DFT results

We ran PET-OMat-S (machine-learned potential) on CoMnNi2 (P3m1) and found that its softest optical mode frequency at q = 0 (negative if unstable) is 106.7 cm-1.
We ran DFT (PBEsol) on Na9Ga4 (Cmcm) (+2% biaxial strain in the (001) plane) and found that its mean atomic volume is 26.8 Å3/atom.
We ran DFT (PBE) on ordered Ru2Ge0.5Si0.5 (P-6m2) and found that its magnetization M is 0.28 Bohr magnetons per atom.
When AlB3N4 (P-6m2) is calculated with DFT-LDA (remark: doubtful: it includes the strain energy of another functional's geometry), the enthalpy of formation is -0.77 eV atom⁻¹.
We ran DFT (PBE) on Ba2O6TiZr (Fm-3m) (+1.5% uniaxial strain along [110]) and found that its computed Eg (direct) is 2.188 eV.
We ran DFT (PBE) on CoFe2Zn10 (Fmm2) and found that its largest on-site spin moment is 2.300 Bohr magnetons.
When BST50 (BaSrTi2O6) (P4mm) is calculated with DFT (PBE), the unit cell dimension a is 5.610 Å, the lattice constant c is 4.077 Å, the ρ is 5.392 g/cm3, the average nearest-neighbour interatomic distance is 2.081 Å, the shortest bond length from O to its first coordination sphere is 1.836 Å and the longest center-to-vertex distance in the O coordination polyhedron is 1.991 Å.
When Br3CuLi2 (P-3m1) is calculated with AM05 (remark: doubtful), the mh* (harmonic average over directions) is 1.501 m_e.
We ran DFT (PBEsol) on CoGe2Ni3Si2 (Pm) and found that its shortest bond length from Co to its first coordination sphere is 2.234 Å and its longest center-to-vertex distance in the Co coordination polyhedron is 2.853 Å.
We ran DFT (PBE) on Ag3GeLa3Si2 (P-6) (+1% biaxial strain in the (0001) plane) (remark: doubtful) and found that its N(E) within ~0.2 eV of EF is 0.157 states/eV per atom.
We ran DFT (PBEsol) on ordered GeSe0.5Te0.5 (P3m1) (+0.75% uniaxial strain along [11-20]) and found that its mean atomic volume is 23.9 Å3/atom.
We ran PBE+D3(BJ) on Al6Se5S (Cm) (remark: doubtful) and found that its effective mass of electrons is 0.43 m_e.
We ran DFT (r2SCAN) on GaIn2P3 (Imm2) (-2.4% uniaxial strain along [001]) and found that its unit cell dimension a is 4.090 Å, its b-axis length is 12.29 Å, its lattice constant c is 5.632 Å, its ρ is 4.600 g/cm3, its average nearest-neighbour interatomic distance is 2.423 Å and its shortest bond length from Ga to its first coordination sphere is 2.356 Å.
We ran PBEsol+D3(BJ) on B1 germanium carbide and found that its N(E) within ~0.2 eV of EF is 0.408 states/eV per atom, its ⟨vF⟩ is 6.938 10⁵ m/s and its energy per atom referenced to the P3m1 structure is 713.6 meV/atom.
We ran LAK on Au5In3O4 (C2/m) (remark: doubtful: it includes the strain energy of another functional's geometry) and found that its enthalpy of formation is -0.42 eV atom⁻¹.
We ran DFT (PBEsol) on niobium nitride (NbN) (I41md) and found that its ρ is 8.335 g/cm3, its average nearest-neighbour interatomic distance is 2.205 Å, its unit cell dimension a is 2.885 Å, its lattice constant c is 10.24 Å and its avg. NN distance at the N site (6 neighbors) is 2.219 Å. In experiments on NbN (phase not stated), the density is 8470 kg/m³.